First-principles data

Calculations on the reaction [C4H10O3Si]H* + RuO4 → [C4H10O3Si]ORuO2(OH)* at a full inhibitor layer of butyltrihydroxysilane (bound by Si(nBu)(OH)3 → SiC4H11O3* + H*; 2.8 per nm²) on SiOCH, modeled as methylated amorphous SiO<sub>2</sub> with 2.8 Si-CH<sub>3</sub> and 1.4 OH per nm² (10 Pa gas pressure, 1.45 nm² cell) with transition-state theory on HSE06-D3(BJ)//r²SCAN+rVV10 (remark: not checked against measurements; an unconfirmed saddle; its electronic state is in doubt; one patch of a glass that a learned potential made; the product can fall back, so it assumes a further step that takes 1 s; the slab may have a lower form; with estimated vibrations) yield a log10 of the site-normalised net rate (s⁻¹) at 150 °C, parallel reactions not considered of -4.1, a log10 of the site-normalised net rate (s⁻¹) at 250 °C, parallel reactions not considered of -3.1 and a log10 of the site-normalised net rate (s⁻¹) at 350 °C, parallel reactions not considered of -2.5. With transition-state theory on rev-vdW-DF2//r²SCAN+rVV10, we obtain for the reaction Ru(dmbd)(CO)3 → RuC9H10O3(NH2)* (in which the surface's Si-N bond parts, with what it took from the surface in brackets; Ru(dmbd)(CO)3 = tricarbonyl(2,3-dimethylbutadiene)ruthenium) at a full inhibitor layer of acetic acid (bound by AcOH + NH2* → C2H3O2* + NH3; 4.3 per nm²), less one molecule per cell, on amorphous Si<sub>3</sub>N<sub>4</sub> with 4.3 NH<sub>2</sub> and 4.3 NH per 100 Å² of surface (10 Pa gas pressure, 1.16 nm² cell) (remark: not checked against measurements; an unconfirmed saddle; its edge-sharing tetrahedra may be unusually reactive; one patch of a glass that a learned potential made; the slab has a lower form; with estimated vibrations) a log10 of the site-normalised net rate (s⁻¹) at 150 °C, parallel reactions not considered of -16.2, a log10 of the site-normalised net rate (s⁻¹) at 250 °C, parallel reactions not considered of -13.7 and a log10 of the site-normalised net rate (s⁻¹) at 350 °C, parallel reactions not considered of -13.3.